Calculated properties

DFT (LDA) run on CaMg6Cu6 intermetallic in C2/m finished: electronic DOS in a window of about ±0.4 eV centered on the Fermi energy = 0.418 states/eV per atom
r2SCAN+rVV10 run on TiCu2 intermetallic in P6/mmm, Mg atom occupying a Ti lattice site (Mg_Ti), 1 out of 9 finished: electronic DOS in a window of about ±0.4 eV centered on the Fermi energy = 0.623 states/eV per atom
MS0 run on Nb2PtPd9 in P4/mmm, Au substituting for Pd (site 3 of 4), 1 in 18 finished: electronic DOS in a window of about ±0.4 eV centered on the Fermi energy = 0.529 states/eV per atom
DFT-r2SCAN run on GeNb2Si5Ti in C2 finished: electronic DOS in a window of about ±0.4 eV centered on the Fermi energy = 0.274 states/eV per atom, shear modulus (VRH average) = 139.1 GPa, aggregate Young's modulus Y (VRH) = 327.1 GPa, alloy formation enthalpy from the C222 parent compounds TiNb2Ge6 and TiNb2Si6 = 10.84 meV/atom, ν_VRH = 0.175, polycrystalline longitudinal sound velocity = 7.924 km/s
vdW-DF3-opt2 run on NiAu2In intermetallic in P4/mmm, Pt atom occupying an Au lattice site (Pt_Au), 1 out of 16 finished: electronic DOS in a window of about ±0.4 eV centered on the Fermi energy = 0.462 states/eV per atom
HSE06+D3(BJ) run on HfZrPtTe6 in P3m1, neutral Te vacancy (site 5 of 6), 36-atom cell finished: electronic DOS in a window of about ±0.4 eV centered on the Fermi energy = 0.229 states/eV per atom
WC run on Ag4Al7 intermetallic in P1, Zn atom occupying an Ag lattice site (Zn_Ag) (site 2 of 4), 1 out of 12 finished: electronic DOS in a window of about ±0.4 eV centered on the Fermi energy = 0.300 states/eV per atom
r2SCAN+D3(BJ)-ATM+SOC run on Al2As3B3Sb2 in C2, Sn atom occupying an Al lattice site (Sn_Al) (site 2 of 2), 1 out of 10 finished: electronic DOS in a window of about ±0.4 eV centered on the Fermi energy = 0.185 states/eV per atom